an AuCu(010) slab (space group C2/m, no. 12) (9.6 Å film) was studied in PBE, where its mean NN distance equals 2.670 Å, its film thickness measured between the outermost atomic centers equals 8.125 Å and its minimum distance between any two atoms equals 2.578 Å.
an α-iron(001) slab (11.2 Å film) was studied in PBEsol, where its mean NN distance equals 2.408 Å and its minimum distance between any two atoms equals 2.404 Å.
A two-dimensional structure of As<sub>2</sub>SeS<sub>2</sub> was studied in PBE, where its mean NN distance equals 2.317 Å, its separation of the outermost nuclei along the surface normal equals 2.980 Å, its lattice parameter b equals 12.33 Å, its avg. distance from S to its 2 NNs equals 2.299 Å and its avg. distance from Se to its 2 NNs equals 2.436 Å.
A sheet of WSSe (space group Pm) (1 layer) was studied in PBE+D3(BJ), where its mean NN distance equals 2.455 Å, its separation of the outermost nuclei along the surface normal equals 3.261 Å and its a equals 3.221 Å.
Within PBE+D3(BJ), a two-dimensional structure of tantalum(IV) sulfide (TaS<sub>2</sub>) (space group R-3m, no. 166) (2 layers) is found to have a mean NN distance of 2.468 Å, a separation of the outermost nuclei along the surface normal of 9.046 Å and an avg. interlayer spacing of 5.954 Å.
The (100) surface of rutile VO2 (space group P42/mnm) (4.5 Å film) was studied in r²SCAN, where its mean NN distance equals 1.797 Å, its film thickness measured between the outermost atomic centers equals 4.142 Å and its minimum distance between any two atoms equals 1.793 Å.
A (100) slab of nickel monosilicide (NiSi) (about 8 Å thick, with Al for the outermost Si) was studied in PBE, where its mean NN distance equals 2.303 Å, its separation of the outermost nuclei along the surface normal equals 7.014 Å and its shortest interatomic distance between a substituted site and the remainder of the film equals 2.363 Å.
The (11-20) surface of ZrWTi2C4 (space group R-3m) (6.2 Å film) was studied in PBEsol, where its mean NN distance equals 2.046 Å, its film thickness measured between the outermost atomic centers equals 4.767 Å and its minimum distance between any two atoms equals 1.996 Å.
Within PBEsol, a (100) slab of SnSrP (about 9 Å thick (on the ordered crystal's own axes), with Ga for the outermost Sn) is found to have a mean NN distance of 2.561 Å, a separation of the outermost nuclei along the surface normal of 6.288 Å and a shortest interatomic distance between a substituted site and the remainder of the film of 2.228 Å.
Within r2SCAN+rVV10, a two-dimensional structure of 2H-molybdenum ditelluride (space group P6<sub>3</sub>/mmc, no. 194) (1 layer) is found to have a mean NN distance of 2.723 Å, a separation of the outermost nuclei along the surface normal of 3.594 Å and an a of 3.543 Å.
Within r²SCAN, a β-Pd<sub>2</sub>As(10-10) slab (11.6 Å film) is found to have a mean NN distance of 2.479 Å, a film thickness measured between the outermost atomic centers of 9.725 Å and a minimum distance between any two atoms of 2.404 Å.
Within PBE+D3(BJ), a sheet of Sb6SSe2Te6 (space group Cm) (2 layers) is found to have a mean NN distance of 2.914 Å, a separation of the outermost nuclei along the surface normal of 17.04 Å and an avg. interlayer spacing of 9.769 Å.
A (100) slab of Ag<sub>3</sub>Mg (about 8 Å thick, with Zn for the outermost Mg) was studied in PBEsol, where its mean NN distance equals 2.774 Å, its separation of the outermost nuclei along the surface normal equals 6.062 Å and its shortest interatomic distance between a substituted site and the remainder of the film equals 2.722 Å.
A (100) slab of titanium monosilicide (TiSi) (space group Cmmm, no. 65) (10.8 Å film) was studied in PBEsol, where its mean NN distance equals 2.611 Å, its film thickness measured between the outermost atomic centers equals 9.100 Å and its minimum distance between any two atoms equals 2.588 Å.
Within PBE, a (001) slab of nickel monoaluminide (NiAl) (space group P2<sub>1</sub>3, no. 198) (4.6 Å film) is found to have a mean NN distance of 2.375 Å, a film thickness measured between the outermost atomic centers of 3.012 Å and a minimum distance between any two atoms of 2.351 Å.
A two-dimensional structure of FeRuCl<sub>6</sub> (space group R3, no. 146) (1 layer) was studied in rev-vdW-DF2, where its mean NN distance equals 2.353 Å, its separation of the outermost nuclei along the surface normal equals 2.698 Å and its a equals 5.998 Å.
A two-dimensional structure of ZrSSe (space group P3m1, no. 156) (2 layers) was studied in PBE+D3(BJ), where its mean NN distance equals 2.598 Å, its separation of the outermost nuclei along the surface normal equals 8.957 Å and its avg. interlayer spacing equals 5.906 Å.
Within PBEsol, a ScBS<sub>3</sub>(100) slab (space group I-4m2, no. 119) (5.1 Å film) is found to have a mean NN distance of 2.067 Å, a film thickness measured between the outermost atomic centers of 5.152 Å and a minimum distance between any two atoms of 1.838 Å.
A (110) film of Sc2PtZn (about 9 Å thick, with Lu for the outermost Sc) was studied in PBEsol, where its mean NN distance equals 2.768 Å, its separation of the outermost nuclei along the surface normal equals 7.423 Å and its shortest interatomic distance between a substituted site and the remainder of the film equals 2.837 Å.
Within PBEsol, a TaLaMg<sub>2</sub>O<sub>6</sub>(11-20) slab (space group R-3, no. 148) (5.6 Å film) is found to have a mean NN distance of 1.932 Å, a film thickness measured between the outermost atomic centers of 5.602 Å and a minimum distance between any two atoms of 1.866 Å.
Within PBE, a CoFeN(100) slab (space group Pmn2<sub>1</sub>, no. 31) (5.6 Å film) is found to have a mean NN distance of 1.841 Å, a film thickness measured between the outermost atomic centers of 4.219 Å and a minimum distance between any two atoms of 1.781 Å.
A two-dimensional structure of ordered As<sub>2</sub>S<sub>1.5</sub>Se<sub>1.5</sub> (space group Cm, no. 8) (2 layers) was studied in PBE+D3(BJ), where its mean NN distance equals 2.443 Å, its separation of the outermost nuclei along the surface normal equals 12.23 Å and its avg. interlayer spacing equals 6.548 Å.
a PtCo<sub>5</sub>(001) slab (space group P2/m, no. 10) (6.1 Å film) was studied in PBEsol, where its mean NN distance equals 2.467 Å, its film thickness measured between the outermost atomic centers equals 4.168 Å and its minimum distance between any two atoms equals 2.450 Å.
Within PBEsol, a (001) film of HfZrSi2 (about 12 Å thick (on the ordered crystal's own axes), with Sc for the outermost Zr) is found to have a mean NN distance of 2.544 Å, a separation of the outermost nuclei along the surface normal of 11.16 Å and a shortest interatomic distance between a substituted site and the remainder of the film of 2.619 Å.